1. rhombohedral AuPd2Sn4 (0001) surface in R-3m, thickness t = 9.2 Å: GGA-PBEsol electron work function 4.1 eV
2. hafnium digermanide, thin (100)-oriented layer, ~8 Å thick, outermost Ge replaced by Sn: GGA-PBEsol electron work function 4.5 eV
3. Ag3Au2, thin (0001)-oriented layer, ~12 Å slab cut parallel to {111} of the cubic parent structure, with Cu occupying the outermost Ag sites: HSE (remark: doubtful) electron work function 4.4 eV
4. WNi2, (110) film, about 11 Å thick ({111} on the underlying cubic axes), with Fe for the outermost Ni: r²SCAN (remark: doubtful) electron work function 5.4 eV
5. rhombohedral C3NTi2V2 (11-20) surface in R-3m, thickness t = 7.4 Å: HLE17 electron work function 4.6 eV
6. tetragonal ordered CdSe0.5Te0.5 (100) surface in P4/nmm, thickness t = 6.2 Å: LDA electron work function 5.2 eV
7. tetragonal BFe2SiY (100) surface in I4mm, thickness t = 7.4 Å: HISS electron work function 3.6 eV
8. rhombohedral MgNY3 (10-10) surface in R-3c, thickness t = 5.9 Å: GGA-PBEsol electron work function 3.0 eV
9. Nb4VC5, (110) film, about 9 Å thick ({321} on the underlying cubic axes): GGA-PBEsol electron work function 3.6 eV
10. tetragonal AlMo4S8 (001) surface in I-4m2, thickness t = 14.5 Å: GGA-PBEsol electron work function 5.0 eV
11. SrMnSb2 in P4/nmm, (101) surface, 8.1 Å film: GGA-PBEsol (remark: not the ground state) electron work function 3.7 eV
12. monoclinic Cu3Ni2Y2 (100) surface in C2/m, thickness t = 4.4 Å: BEEF-vdW electron work function 3.2 eV
13. monoclinic CN2Nb3 (110) surface in P21, thickness t = 8.8 Å: r²SCAN electron work function 3.7 eV
14. D03 Fe3Ge (110) surface, thickness t = 6.0 Å: r²SCAN electron work function 4.6 eV
15. tetragonal AlCuNi2 (100) surface in I-4m2, thickness t = 5.3 Å: MGGAC electron work function 4.7 eV
16. WSnS2Se2, Te substituting for Se (2-fold site) in a sheet, 25% Te: rev-vdW-DF2 (remark: doubtful) electron work function 5.8 eV
17. rhombohedral manganese(II) nitride (0001) surface in R-3c, thickness t = 9.1 Å: AM05 (remark: doubtful: the result may owe much to the strain of another method's geometry) electron work function 4.8 eV
18. orthorhombic Ge3Sc (001) surface in Cmcm, thickness t = 3.8 Å: r2SCAN+SOC electron work function 4.2 eV
19. tetragonal Sc3Y2 (110) surface in I4/mmm, thickness t = 9.5 Å: HSE electron work function 2.7 eV
20. rhombohedral CoMn3Si2V2 (11-20) surface in R3m, thickness t = 7.9 Å: GGA-PBEsol (remark: doubtful) electron work function 4.7 eV
21. monoclinic CoNi4Pt2 (100) surface in C2/m, thickness t = 8.4 Å: GGA-PBEsol electron work function 5.2 eV
22. ordered Zr0.25Ti0.75Te2, neutral Ti monovacancy in a sheet, 36-atom host supercell: GGA-PBEsol electron work function 5.0 eV
23. In2Te in C2/m, (001) surface, 12.4 Å film: HSE (remark: doubtful) electron work function 4.3 eV
24. tetragonal AlMgRh2 (110) surface in P4/mmm, thickness t = 8.5 Å: HSE electron work function 4.4 eV
25. CuTeY2, thin (010)-oriented layer, around 11 Å in thickness, indices relative to the ordered structure's axes, outermost Te exchanged for Se: GGA-PBEsol electron work function 3.3 eV
26. monoclinic Bi2Ca3Pd4 (001) surface in C2/m, thickness t = 8.9 Å: EV93 electron work function 2.3 eV
27. tetragonal TiW2 (001) surface in I4/mmm, thickness t = 9.5 Å: r²SCAN electron work function 4.0 eV
28. tetragonal Nb5VW4 (101) surface in P4/mmm, thickness t = 9.4 Å: HSE electron work function 3.8 eV
29. monoclinic Hf2Ni2Zn3 (100) surface in C2/m, thickness t = 4.1 Å: optPBE-vdW electron work function 3.9 eV
30. trigonal Co2In3 (10-10) surface in P-3m1, thickness t = 11.3 Å: r²SCAN electron work function 4.3 eV
31. Ni3AgAl4 in P4/mmm, (110) surface, 4.1 Å film: r²SCAN electron work function 4.7 eV
32. tetragonal ordered Hf0.6Zr0.4C (110) surface in I4/mmm, thickness t = 6.9 Å: r2SCAN+SOC electron work function 3.8 eV